DFT results

At the r2SCAN level, AlAs (space group F-43m) doped with 3.4×10²⁰ cm⁻³ Si occupying 1.56% of the As sublattice (periodic array of neutral dopants, at the undoped r2SCAN lattice, no spin-orbit coupling) (remark: not checked against measurements; its carriers are neither clearly free nor bound) shows a CBM energy of the doped crystal relative to the pristine CBM, after alignment at the host cores of 0.019 eV, a conduction-band-edge spectral weight after doping of 100 % and a percentage contribution of silicon to the conduction band minimum (CBM) of 0.4 %. At the HSE06 on r²SCAN+rVV10 geometries level, MoSe₂ (2H polytype, P63/mmc) containing 6.7×10²⁰ Zr atoms per cm³ on 4.17% of its Mo lattice sites (bulk layered crystal, periodic array of neutral dopants, at the undoped r2SCAN+rVV10 lattice, no spin-orbit coupling) (remark: not checked against measurements; its carriers are neither clearly free nor bound) shows a CBM energy of the doped crystal relative to the pristine CBM, after alignment at the host cores of 0.043 eV, a conduction-band-edge spectral weight after doping of 96 % and a percentage contribution of zirconium to the conduction band minimum (CBM) of 0.3 %. According to TASK on r²SCAN+rVV10 geometries, 2H-WS2 (P63/mmc) with Mn on 4.17% of the W sites (7.7×10²⁰ cm⁻³) (bulk layered crystal, periodic array of neutral dopants, at the undoped r2SCAN+rVV10 lattice, site symmetry mm2, no spin-orbit coupling) (remark: not checked against measurements; another form is close in energy, and other methods may prefer it) has a CBM energy of the doped crystal relative to the pristine CBM, after alignment at the host cores of 0.052 eV, a conduction-band-edge spectral weight after doping of 88 %, a percentage contribution of manganese to the conduction band minimum (CBM) of 3.4 % and a spin splitting at the bottom of the conduction band (E_minority − E_majority) of -0.050 eV. At the TASK on r²SCAN geometries level, InAlP2 (P-4m2) with Ge on 6.25% of the P sites (1.4×10²¹ cm⁻³) (ordered alloy, periodic array of neutral dopants, at the undoped r2SCAN lattice, no spin-orbit coupling) (remark: not checked against measurements; its carriers are neither clearly free nor bound) shows a CBM energy of the doped crystal relative to the pristine CBM, after alignment at the host cores of 0.047 eV, a conduction-band-edge spectral weight after doping of 99 %, a percentage contribution of germanium to the conduction band minimum (CBM) of 1.6 % and a spin splitting at the bottom of the conduction band (E_minority − E_majority) of 0.022 eV.